We ran r²SCAN+rVV10 on Li3Tl3MgCl8 (R-3m) and found that its ⟨q_Bader⟩(Li) is 0.92 e, its ⟨q_Bader⟩(Tl) is 0.72 e, its ⟨q_Bader⟩(Mg) is 1.74 e and its ⟨q_Bader⟩(Cl) is -0.83 e.